Simulation summary

When the bound C–vacancy pair, with the vacancy on the Ni site, in Ni<sub>3</sub>Al (trinickel aluminide) in Pm-3m (C adjacent to 5 Ni) is calculated with r²SCAN (remark: not checked against measurements; run without spin, though r2SCAN would give the crystal moments), the ZPE-uncorrected E<sub>bind</sub>(C_i–vacancy) with attraction taken as positive is 0.17 eV and the interstitial C–vacancy binding energy including zero-point energy (positive = attractive) is 0.18 eV.
When the bound C–vacancy pair, with the vacancy on the Cu site, in CuAl<sub>2</sub> (copper dialuminide) in I4/mcm (C adjacent to 5 Al) is calculated with RPBE on rescaled r²SCAN geometries (remark: not checked against measurements), the ZPE-uncorrected E<sub>bind</sub>(C_i–vacancy) with attraction taken as positive is 0.30 eV and the E<sub>b</sub>(C–vacancy) for interstitial C (positive = bound, incl. r²SCAN ZPE) is 0.30 eV.
We ran PBEsol on rescaled r²SCAN geometries on C trapped at a vacancy of Sc in Al3Sc in Pm-3m (C next to 4 Al and 1 Sc) (remark: not checked against measurements; a site further from the vacancy may bind it more) and found that its ZPE-uncorrected E<sub>bind</sub>(C_i–vacancy) with attraction taken as positive is -0.20 eV and its E<sub>b</sub>(C–vacancy) for interstitial C (positive = bound, incl. r²SCAN ZPE) is -0.19 eV.
We ran RPBE on rescaled r²SCAN geometries on C bound to a monovacancy in Rh (rhodium) in Fm-3m (C adjacent to 5 Rh) (remark: not checked against measurements) and found that its ZPE-uncorrected E<sub>bind</sub>(C_i–vacancy) with attraction taken as positive is 0.42 eV and its E<sub>b</sub>(C–vacancy) for interstitial C (positive = bound, incl. r²SCAN ZPE) is 0.43 eV.
We ran RPBE on rescaled r²SCAN geometries on C trapped at a vacancy of Ti in TiSi in Pnma (C next to 2 Si and 3 Ti) (remark: not checked against measurements) and found that its ZPE-uncorrected E<sub>bind</sub>(C_i–vacancy) with attraction taken as positive is 0.43 eV and its E<sub>b</sub>(C–vacancy) for interstitial C (positive = bound, incl. r²SCAN ZPE) is 0.43 eV.
We ran r²SCAN+rVV10 on rescaled r²SCAN geometries on the bound C–vacancy pair, with the vacancy on the Si site, in RuSi (ruthenium monosilicide) in Pm-3m (C with 1 Si and 4 Ru neighbors) (remark: not checked against measurements) and found that its ZPE-uncorrected E<sub>bind</sub>(C_i–vacancy) with attraction taken as positive is 0.91 eV and its E<sub>b</sub>(C–vacancy) for interstitial C (positive = bound, incl. r²SCAN ZPE) is 0.92 eV.
We ran PBEsol on rescaled r²SCAN geometries on the bound C–vacancy pair, with the vacancy on the Co site, in CoAl (cobalt aluminide) in Pm-3m (C with 1 Co and 4 Al neighbors) (remark: not checked against measurements; run without spin, though r2SCAN would give the crystal moments) and found that its ZPE-uncorrected E<sub>bind</sub>(C_i–vacancy) with attraction taken as positive is 0.33 eV and its E<sub>b</sub>(C–vacancy) for interstitial C (positive = bound, incl. r²SCAN ZPE) is 0.37 eV.